InGaZnO4 (amorphous, low density, 4.75 g/cm³), In atom (neighbours O at 2.03, 2.08, 2.09 and 2.13 Å; nearest metal Zn at 3.26 Å; 5.42 Å from the defect) at an O vacancy holding one H (charge 0; as H on metal; the missing O was bonded to 2 In, 1 Ga and 1 Zn; nearest metals In at 1.9 Å, In at 2.5 Å, Zn at 2.6 Å, Ga at 2.9 Å and Zn at 3.4 Å)
functional: LAK on r2SCAN geometries
remark: a learned potential made the glass; it may ionize in a larger cell; this form is never the stable one in HSE06
atomic s spin population ρs in the PAW sphere: 0.005 electrons
p-projected spin density integrated over the atomic PAW sphere: 0.001 electrons
d contribution to the atomic spin moment inside the PAW sphere: 0.000 electrons